La_{Zr}-N_{O} in monoclinic O₂Zr (P2₁/c, monoclinic) (charge +3, spin 1/2, on the O site with 3 Zr at a mean 2.09 Å, about C1 symmetry, nucleus: Zr with 7 O at 2.04 to 2.44 Å, 3.41 Å from the atom with the most spin) was studied in DFT-HSE06 (remark: the isotropic part lacks core polarization), where its axial ⁹¹Zr hyperfine coupling b (A∥ = a + 2b) equals -1.59 MHz.